| Crystal | Space group | Case | Functional | Remark | Result |
|---|---|---|---|---|---|
| bare (-111) surface of monoclinic ZrO2 | - | W atom (bonded to 6 F, and to O of the surface) of intact adsorbed WF6, coverage 0.75 per nm² | r²SCAN ΔSCF on r²SCAN+rVV10 geometries | not checked against measurements; at best metastable, as a reacted form is lower; less sure, as electrons probably drifted into a level that the hole pulls down; less sure for a transition metal in a compound | shift in W 4f7/2 core ionisation energy relative to tungsten attached to 6 F in WF6 gas -3.19 eV; final-state term of ΔBE(W 4f7/2) vs. gas-phase WF6 (reference W bonded to 6 F) -2.32 eV |
| amorphous In-Ga-O with In:Ga = 1:5 | - | Ga atom (bonded to 5 O; to 4 O without the defect; 3.34 Å from the defect) at an O vacancy (charge +2; the missing O was bonded to 3 Ga; nearest metals Ga at 1.8 Å, Ga at 2.0 Å, Ga at 2.3 Å, Ga at 2.5 Å and Ga at 3.2 Å) | r2SCAN | not checked against measurements; a learned potential made the glass; includes a lasting rearrangement of the glass; without the cell's charged background, about 0.2 eV higher per unit of positive charge; with the core hole its sign may differ | initial-state ΔBE(Ga 1s) vs. the Ga mean in the defect-free film -0.17 eV; change in the atom's initial-state Ga 1s binding energy on introducing the defect 0.06 eV |
| amorphous In-Ga-O with In:Ga = 1:1 | - | O atom (neighbours Ga at 1.96 Å (which has 5 O), In at 2.11 Å (6 O), In at 2.19 Å (6 O), In at 2.27 Å (5 O); 2.09 Å from the defect) at an O vacancy (charge 0; the missing O was bonded to 2 In and 2 Ga; nearest metals Ga at 1.3 Å, In at 1.9 Å, In at 2.2 Å, Ga at 2.6 Å and Ga at 3.6 Å), 1 eV broadening, energy scale calibrated to ZnO's measured peak | r²SCAN with half a core hole | such values missed their lab check; a learned potential made the glass | O K-edge absorption onset at a cross section of 0.25 Mb 531.23 eV; centre of gravity of the oxygen K-edge X-ray absorption spectrum over 528–548 eV 538.67 eV; photon energy of the 1st of 3 absorption maxima at the oxygen K edge 533.0 eV; O K-edge XAS peak position (peak 2 of 3) 536.8 eV; oxygen K-edge NEXAFS peak position (3rd peak out of 3) 541.8 eV |
| Al | Fm-3m, cubic | randomly placed Mo atoms on Al sites, 5.8 per 100 lattice sites, atoms at rest, averaged over directions | PBEsol + Kubo-Greenwood | - | ρ0 45.4 uOhm cm; concentration-normalised residual resistivity of the defects 7.9 μΩ cm per % of sites |